Calculated properties

When RbPbIBr2 (Cmc2_1, orthorhombic) is calculated with PBEsol, the volume is 37.8 Å³ per atom.
We ran MACE-MPA-0 (machine-learned potential) on Fe6C3N2 (R-3m) (remark: doubtful: it relaxed to a cell whose proportions differ from the given one's by over 8%) and found that its elastic constant C44 is 17.62 GPa, its Poisson's ratio (Hill average) is 0.447, its longitudinal speed of sound in a polycrystal is 5.280 km/s, its transverse speed of sound in a polycrystal is 1.636 km/s and its elastic Debye temperature is 263.1 K.
We ran r2SCAN on TlAg2AuS2 (C2/c, monoclinic) and found that its hole mass (harmonic mean over directions) is 0.865 m_e.
When PbSn2Mg2Te5 (I4mm, tetragonal) is calculated with LDA, the calculated smallest direct gap is 0.576 eV.